Crystal	Space group	Method	Largest atom-resolved magnetic moment [μB]	Magnetization [T]	Magnitude of the spin polarisation P at the Fermi energy [%]	Energy gain of the FM state over the most stable alternative spin configuration [meV per magnetic atom]
GdTe2	Immm	r2SCAN	7.04	0.00	0.0	-2